At the B3LYP-D4/C-PCM with no outer waters level, the [Pb(NH<sub>3</sub>)(H<sub>2</sub>O)<sub>5</sub>]2+ cation in aqueous media (distorted pentagonal pyramidal, singlet) shows a length of the Pb–ammine bond of 2.459 Å, a shortest lead–water bond length of 2.622 Å and a maximum Pb–O(water) bond length of 2.753 Å.